Calculated properties

With r²SCAN+rVV10, we obtain for PbHgIn2Te4 (I222) a formation energy of -0.3 eV per atom. With r²SCAN, we obtain for Be12C3N4 (R3) a net magnetic moment μ of 0.0 μB/atom. Calculations on Cs2PbHgTe4 (I-42m) with r²SCAN+rVV10 yield a compression modulus of 18 GPa. Calculations on Ba5In5Pb (P-6m2) with r²SCAN yield a formation energy of -0.6 eV per atom. Calculations on CeOs4B4 (P42/nmc) with PBE yield a V/N of 12 Å3/atom. With r²SCAN+rVV10, we obtain for CuZn2AlSe4 (I-4) a formation energy of -0.8 eV per atom. With PBE, we obtain for U2Ir2Ge3Sb (Immm) a V/N of 20 Å3/atom. Calculations on Ba2TbNbO6 (I4/m) with r²SCAN yield a ρ of 6.80 g/cm³ and an energy above the convex hull of competing phases of -64 meV per atom. With r²SCAN+U, we obtain for CrO(AsO4) (Cc) a formation energy of -1.5 eV per atom. Calculations on TaV3Ru2B4 (Amm2) (no spin) with r²SCAN yield a V/N of 10 Å3/atom. With r²SCAN, we obtain for BaBe2As2 (P-3m1) a compression modulus of 64 GPa. Calculations on Co21Sn2B6 (Fm-3m) with r²SCAN (remark: the magnetic order is undecided) yield a net magnetic moment μ of 0.9 μB/atom. Experiment gives it a saturation moment per atom of 0.514 μB (tau (Cr23C6 type), per Co atom, extrapolated to 0 K and infinite field). Calculations on FeOF (Pmn21) with HSE06 yield a maximum local magnetic moment of 3.90 Bohr magnetons, a magnetisation μ0M of 0.00 T and a FM stabilisation energy against the most favourable competing order of -218 meV per magnetic atom. As measured, FeOF (P42/mnm) has an ordered moment of 4.8 μB (for Fe, 4.2 K). Calculations on NaCaAs (Pnma) with r²SCAN+rVV10 yield a calculated min. direct gap of 1.70 eV. With r²SCAN, we obtain for WNiSi (Cmcm) (no spin) a formation energy of -0.4 eV per atom. With PBEsol, we obtain for Mg2Ni4GeO8 (I4/mmm) a net magnetic moment μ of 0.0 μB/atom. Calculations on Mg2RhPb (Fm-3m) with r²SCAN yield a V/N of 19 Å3/atom. With r²SCAN+rVV10, we obtain for Bi2GeO5 (Cmc21) a net magnetic moment μ of 0.0 μB/atom. With HSE06, we obtain for CsLuF4 (P4/mbm) a calculated min. direct gap of 8.00 eV. Calculations on Pd5PtBi4 (Pmm2) with r²SCAN yield a formation energy of -0.2 eV per atom. With r²SCAN, we obtain for LaAu5Sb2 (R3) a formation energy of -0.4 eV per atom. Calculations on MgFeRh2 (Fm-3m) with r²SCAN yield a V/N of 14 Å3/atom. With r²SCAN, we obtain for Hf3Fe2Si3 (Cmcm) a V/N of 15 Å3/atom. Calculations on CsMnCl4 (R-3) with r²SCAN+U+rVV10 yield a compression modulus of 16 GPa.